| Compound | System | Functional | Remark | Voronoi atomic spin population ρ [electrons] | PAW-sphere s spin population of the atom [electrons] | Local p-channel spin population (PAW-sphere projection) [electrons] | Atomic d spin population ρd (PAW sphere) [electrons] |
|---|---|---|---|---|---|---|---|
| 4H-SiC | complex of a Mg atom occupying a Si lattice site and a Sc atom occupying a Si lattice site, 4H polytype, charge +1, spin 2, on the hexagonal site of Si and the quasi-cubic site of Si, about Cs symmetry, nucleus: Si with 4 C at 1.86 to 1.89 Å, 5.98 Å from the atom with the most spin, mean of 2 alike | DFT-HSE06 | the ground state is unsure | 0.003 | -0.003 | -0.003 | 0.010 |